Computed values

Q: What does r2SCAN+rVV10 with HSE06 band edges give for 1L HfS2 contacted by Y (0001) (remark: the sheet didn't stay whole; this method failed a lab check: a barrier's change between two contacts, against spectra)?
A: The E_c − E_F at the interface is 0.314 eV and the E_F − E_v at the interface is 1.74 eV.

Task: estimate the r2SCAN with HSE06 band edges result for the Lu5Si3/Ge (111) interface.
Answer: E_c − E_F at the interface 0.558 eV and E_F − E_v at the interface 0.0945 eV

Task: estimate the r2SCAN+rVV10 with HSE06 band edges result for Fm-3m Cu(100) on P63mc GaN(10-10), fit 2 (remark: this method failed a lab check: a barrier's change between two metals on one substrate).
Answer: E_c − E_F at the interface 1.39 eV and E_F − E_v at the interface 1.81 eV
Measurements on Cu on GaN find a Schottky barrier for electrons of 1.41 eV (film, 5e+17 carriers per cm³, n-type, sputtered Cu, at 100 kHz, C-V).

Task: estimate the r2SCAN+rVV10 with HSE06 band edges result for RuAl (110) on KCl (001) (rock salt type).
Answer: E_c − E_F at the interface 2.28 eV

Q: What does r2SCAN+rVV10 with HSE06 band edges give for hexagonal SrAgP (10-12) covered by hexagonal Ru (10-10), lattice match 2 (remark: this method failed a lab check: a barrier's change between two metals on one substrate)?
A: The E_c − E_F at the interface is 0.811 eV and the E_F − E_v at the interface is 0.131 eV.

Task: estimate the r2SCAN+rVV10 with HSE06 band edges result for I41md TaAs(103) on Fm-3m CaS(100), fit 2 (remark: this method failed a lab check: a barrier's change between two metals on one substrate).
Answer: E_c − E_F at the interface 1.60 eV and E_F − E_v at the interface 1.80 eV

Task: estimate the r2SCAN+rVV10 with HSE06 band edges result for cubic LaP (100) covered by cubic TiC (100) (remark: this method failed a lab check: a barrier's change between two metals on one substrate).
Answer: E_c − E_F at the interface -0.532 eV and E_F − E_v at the interface 0.606 eV

Task: estimate the r2SCAN+rVV10 with HSE06 band edges result for Cr (110) on LaScO3 (001) (orthorhombic perovskite type).
Answer: E_c − E_F at the interface 1.24 eV

Task: estimate the r2SCAN+rVV10 with HSE06 band edges result for rhombohedral SrZrN2 (10-14) covered by cubic Ir (111) (remark: this method failed a lab check: a barrier's change between two metals on one substrate).
Answer: E_c − E_F at the interface 0.170 eV and E_F − E_v at the interface 0.977 eV

Task: estimate the r2SCAN+rVV10 with HSE06 band edges result for orthorhombic Ag3PSe4 (010) covered by cubic Au (111) (remark: this method failed a lab check: a barrier's change between two metals on one substrate).
Answer: E_c − E_F at the interface 0.506 eV and E_F − E_v at the interface 0.822 eV

Task: estimate the r2SCAN+rVV10 with HSE06 band edges result for P63/mmc Mo2GaC(0001) on Fd-3m Si(111), fit 3 (remark: this method failed a lab check: a barrier's change between two metals on one substrate).
Answer: E_c − E_F at the interface 0.287 eV and E_F − E_v at the interface 0.828 eV

Q: What does r2SCAN+rVV10 with HSE06 band edges give for monoclinic Ga2Se3 (010) covered by tetragonal IrO2 (100) (remark: this method failed a lab check: a barrier's change between two metals on one substrate)?
A: The E_c − E_F at the interface is 1.40 eV and the E_F − E_v at the interface is 0.660 eV.

Task: estimate the r2SCAN+rVV10 with HSE06 band edges result for cubic ZnGa2O4 (100) covered by cubic PrCd (100) (remark: this method failed a lab check: a barrier's change between two metals on one substrate; 4f levels left out).
Answer: E_c − E_F at the interface 0.244 eV and E_F − E_v at the interface 4.18 eV

Task: estimate the r2SCAN+rVV10 with HSE06 band edges result for P-6m2 LiPd(10-11) on Pnma YFeO3(110) (remark: this method failed a lab check: a barrier's change between two metals on one substrate).
Answer: E_c − E_F at the interface 0.913 eV and E_F − E_v at the interface 2.72 eV

Q: What does r2SCAN with HSE06 band edges give for the Ho/GaP (110) interface (remark: this method failed a lab check: a barrier's change between two contacts on one III–V crystal; this method failed a lab check: a barrier's change between two nitrides or other such compounds on Si or Ge; 4f levels left out)?
A: The E_c − E_F at the interface is 1.07 eV and the E_F − E_v at the interface is 1.16 eV.

Task: estimate the r2SCAN+rVV10 with HSE06 band edges result for hexagonal Ba4Ta2O9 (0001) covered by cubic Ag (100) (remark: this method failed a lab check: a barrier's change between two metals on one substrate).
Answer: E_c − E_F at the interface 4.65 eV and E_F − E_v at the interface 0.947 eV

Task: estimate the r2SCAN+rVV10 with HSE06 band edges result for Fm-3m Ag(111) on Cmc21 Rb2Se3(110) (remark: this method failed a lab check: a barrier's change between two metals on one substrate).
Answer: E_c − E_F at the interface 0.513 eV and E_F − E_v at the interface 1.03 eV

Task: estimate the r2SCAN+rVV10 with HSE06 band edges result for rhombohedral Cr2O3 (0001) covered by hexagonal Re (0001) (remark: this method failed a lab check: a barrier's change between two metals on one substrate).
Answer: E_c − E_F at the interface 1.30 eV and E_F − E_v at the interface 3.24 eV

Q: What does r2SCAN+rVV10 with HSE06 band edges give for Pb(111) on ZrSiO4(100) (zircon structure)?
A: The E_c − E_F at the interface is 1.70 eV.

Task: estimate the r2SCAN with HSE06 band edges result for the NiSi2/Ga2AsP (001) interface (remark: this method failed a lab check: a barrier's change between two contacts on one III–V crystal; this method failed a lab check: a barrier's change between two nitrides or other such compounds on Si or Ge).
Answer: E_c − E_F at the interface 1.36 eV and E_F − E_v at the interface 0.450 eV

Task: estimate the r2SCAN+rVV10 with HSE06 band edges result for I41/amd YSi2(001) on I-42m Cu2ZnGeSe4(001) (remark: this method failed a lab check: a barrier's change between two metals on one substrate).
Answer: E_c − E_F at the interface 0.134 eV and E_F − E_v at the interface 0.662 eV

Q: What does r2SCAN+rVV10 with HSE06 band edges give for 1L α-In2Se3 (tetrahedral In down) contacted by Au (110) (remark: this method failed a lab check: a barrier's change between two contacts, against spectra)?
A: The E_c − E_F at the interface is 0.317 eV and the E_F − E_v at the interface is 1.22 eV.

Task: estimate the r2SCAN+rVV10 with HSE06 band edges result for rhombohedral GeTe (11-20) covered by cubic LiGa (110) (remark: this method failed a lab check: a barrier's change between two metals on one substrate).
Answer: E_c − E_F at the interface 0.152 eV

Task: estimate the r2SCAN+rVV10 with HSE06 band edges result for 1L InSe contacted by CoSi2 (111) (remark: this method failed a lab check: a barrier's change between two contacts, against spectra).
Answer: E_c − E_F at the interface 0.656 eV and E_F − E_v at the interface 1.76 eV